DFT results

DFT (r2SCAN) run on thiospinel CuTi2S4 in Fd-3m finished: mass density = 3.84 g cm⁻³, energy relative to competing phases = -25 meV per atom, cohesive energy Ec = 4.94 eV/atom, electronic density of states at the Fermi level N(EF) = 0.46 per eV per atom
DFT (r2SCAN) run on Y4CoTe in Pnma finished: magnetic moment per atom = 0.00 μB/atom
the RPA on formation and cohesion (on r²SCAN's orbitals) run on Sr6BiAl(BO3)6 in R-3 finished: E_coh (RPA) = 5.87 eV/atom, formation energy E_f at the RPA level = -2.97 eV/atom
DFT (r2SCAN) run on Sr2Sn3O8 in P63mc finished: magnetic moment per atom = 0.00 μB/atom
G0W0 from r²SCAN run on Sr2SnS4 in Ama2 finished: calculated Eg,dir − Eg (G0W0, no excitonic effects) = 0.00 eV
DFT (r2SCAN) run on SrB4S7 in Pmn21, (101) surface (remark: may be polar) finished: surface energy γ = 0.53 J m-2
DFT (r2SCAN) run on Ag2CuSbS4 in I-4 finished: mass density = 4.90 g cm⁻³, energy relative to competing phases = 12 meV per atom, cohesive energy Ec = 3.22 eV/atom
r²SCAN+rVV10 run on RbCu2Br3 in Cmcm finished: shear modulus = 9 GPa, Young's modulus E = 23 GPa
r²SCAN+DMFT at 600 K with a fixed double counting, paramagnetic run on Gd2CoAl4Sn2 in I4/mmm finished: calculated paramagnetic-phase band gap from dynamical mean-field theory = 0.0 eV, DMFT quasiparticle mass enhancement m*/mb = 1.00, linear specific-heat coefficient γ (DMFT, per f.u.) = 4.3 mJ/(mol K²), largest DMFT instantaneous local moment m_inst along the spin quantisation axis = 1.29 μB, largest screened local moment along one axis from paramagnetic DMFT = 0.00 μB
DFT (r2SCAN) run on Zn3In2O6 in P1 finished: bulk elastic modulus = 148 GPa
DFT (r2SCAN) run on Ca4SeS3 in Pm-3m finished: bulk elastic modulus = 59 GPa
DFT (r2SCAN) run on zircon-type ScVO4 finished: mass density = 3.78 g cm⁻³, energy relative to competing phases = -55 meV per atom, cohesive energy Ec = 6.48 eV/atom [measured: density = 3600 kg/m³]